Calculated properties

When interstitial cadmium (Cd_i) in MgIn2SnAs4 [I-42m, #121] is calculated with a hydrogen-like model (on r²SCAN+rVV10's band mass) (remark: a hydrogen-like estimate), the donor level below the CBM is 0.01 eV and the depth ΔE of the deepest defect level from the closer of Ec and Ev is 0.02 eV. We ran DD-r²SCANH with spin-orbit coupling on Sb2Se2S [Pnma] and found that its DD-r²SCANH Eg(min. direct) − Eg(fundamental) is 0.12 eV. When an Y6Ga3O2(001) slab [I4/mmm, #139] is calculated with r²SCAN+rVV10, the vacuum work function is 2.9 eV. When a CoZr6Cl15(100) slab [Im-3m, #229] is calculated with the study of adsorption in HSE06+D4 (starting from r²SCAN+rVV10's structures), the HSE06-D4 adsorption energy of CO is -0.47 eV. We ran r²SCAN+rVV10 on MnCo [Pm-3m, #221] and found that its shear modulus is 124 GPa and its modulus of elasticity is 311 GPa. We ran DFT (r2SCAN) on YPdIn [P-62m] and found that its average volume per atom is 22 A^3/atom. We ran r²SCAN+rVV10 on La9Sb5O5 [P4/n, #85] and found that its density ρ is 6.34 g/cm3, its energy relative to competing phases is -8 meV/atom, its cohesive energy is 5.98 eV atom⁻¹ and its electronic density of states at the Fermi level N(EF) is 0.34 per eV per atom. When a Ni5Pt2(711) slab [Cmmm, #65] is calculated with DFT (r2SCAN) (remark: on (711), next to Ni and Pt), the activation barrier Ea for H2(ads) dissociation calculated with the r2SCAN functional is 0.06 eV, the transition-state (TS) energy for H2 splitting at the r2SCAN level is -0.21 eV and the r2SCAN dissociative adsorption energy of H2 (adjacent fragments) is -0.92 eV.